Computed values

ordered BeZnTe0.5Se1.5 [Pm, No. 6] / PET-MAD-S 1.6+D3(BJ) (machine-learned potential) / ΔHf: -0.75 eV/atom
Ba-La-Pt compound BaLa2Pt [R-3m, No. 166] / optB88-vdW (remark: doubtful: it includes the strain energy of another functional's geometry) / ΔHf: -0.53 eV/atom
chromium indium selenide CrIn2Se4 [Imma, No. 74] / r²SCAN / ΔHf: -0.70 eV/atom
Cu3Au-type TiIr3 / r2SCAN+SOC (remark: doubtful: it includes the strain energy of another functional's geometry) / ΔHf: -0.78 eV/atom
SnPbSb2O4Cl2 [Amm2, No. 38] / r²SCAN (remark: doubtful: it includes the strain energy of another functional's geometry) / ΔHf: -1.42 eV/atom
zirconium ruthenium selenide Zr6RuSe2 [P-62m, No. 189] / HSE / ΔHf: -0.83 eV/atom
ZnSnSiO5 [C2/c] / LDA (remark: doubtful: it includes the strain energy of another functional's geometry) / ΔHf: -2.32 eV/atom
Hf5C4N [Immm, No. 71] / optPBE-vdW (remark: doubtful: it includes the strain energy of another functional's geometry) / ΔHf: -1.29 eV/atom
SrCu2SiS4 [I-42m, No. 121] / r2SCAN+SOC (remark: doubtful: it includes the strain energy of another functional's geometry) / ΔHf: -1.05 eV/atom
aluminum oxide Al2O3 [P21/c, No. 14] / mBEEF (remark: doubtful: it includes the strain energy of another functional's geometry) / ΔHf: -3.26 eV/atom; vs experiment: Al2O3 (phase not stated): formation enthalpy -1669.8 kJ/mol (298 K)
La3Ru2Cu4 [C2/m] / GGA-PBEsol / ΔHf: -0.06 eV/atom
CdO [I4/mcm] / r2SCAN+rVV10 (remark: doubtful: it includes the strain energy of another functional's geometry) / ΔHf: -1.16 eV/atom; vs experiment: CdO (fcc, Fm-3m): formation enthalpy -258.2 kJ/mol (298 K)
theta-CuGa2 [P4/mmm, No. 123] / LDA / ΔHf: -0.11 eV/atom
HfAu4Hg [C2/m] / AM05 / ΔHf: -0.36 eV/atom
Mg-Pd-Al compound Mg3Pd4Al2 [P-3m1, No. 164] / rev-vdW-DF2 (remark: doubtful: it includes the strain energy of another functional's geometry) / ΔHf: -0.61 eV/atom
Ba3In2P4 [C2/m] / SG4 (remark: doubtful: it includes the strain energy of another functional's geometry) / ΔHf: -0.75 eV/atom